Simulation summary

formula  space group  system  functional  density of states within about 0.4 eV of the Fermi level [states/eV per atom]
tetragonal CaPtGeSi₂  I4mm  lead substituting for germanium, 1 in 9  hybrid DFT (HSE06)  0.244